DFT results

According to HSE, substitutional N on the O site near the interface of SiO₂ on the polar faces of GaN (5.8 Å into amorphous SiO₂ from interface 1 (Ga face, (0001), of GaN), site bonded to 2 Si) (remark: one site in one model; this method missed its lab check) has a vertical transition level relative to the valence band maximum of GaN, q = 0 → -1 of 3.72 eV, a relaxation energy after the vertical transition from charge 0 to -1 of 1.07 eV, a vertical transition level relative to the valence band maximum of GaN, q = -1 → 0 of 1.39 eV, a relaxation energy after the vertical transition from charge -1 to 0 of 1.26 eV and a configuration-coordinate difference ΔQ between the 0 and -1 charge states of 2.5 amu^½ Å.